First-principles data

compound; space group; system; functional; remark; result
BN; F-43m; P_N; r2SCAN with HSE06 band edges; such peaks were too low in GaN; emission peak energy for radiative electron capture in charge state +1 4.64 eV
YAG (Al5O12Y3); Ia-3d; S_O; r2SCAN with HSE06 band edges; "an unsure finite-size correction; such peaks were too low in GaN"; emission peak energy for radiative electron capture in charge state +4 1.49 eV
ordered Ga0.125Al0.875N; Cm; Hf_Al, ordered-alloy cell, site 4b, N coordination number 4, mean interatomic distance to these N atoms 1.89 Å; r2SCAN with HSE06 band edges + a polaron self-interaction correction; "such peaks were too low in GaN; this method missed its lab check on levels"; peak photon energy emitted if hole capture by the 0 charge state is radiative 3.52 eV
ordered Hf0.5Zr0.5O2; Cmmm; In_Zr; r2SCAN with HSE06 band edges + a polaron self-interaction correction; "such peaks were too low in GaN; this method missed its lab check on levels"; emission peak energy for radiative electron capture in charge state 0 3.40 eV
monoclinic As2Se3; P21/c; interstitial Mo; r2SCAN+rVV10 with HSE06 band edges; "a lower state may be missing; such peaks were too low in GaN"; emission peak energy for radiative electron capture in charge state +1 0.92 eV
GaInO4Zn; R3m; K_In; r2SCAN with HSE06 band edges + a polaron self-interaction correction; such peaks were too low in GaN; emission peak energy for radiative electron capture in charge state -1 0.94 eV
rutile F2Mg; -; N_F; r2SCAN with HSE06 band edges; such peaks were too low in GaN; peak photon energy emitted if hole capture by the -1 charge state is radiative 4.52 eV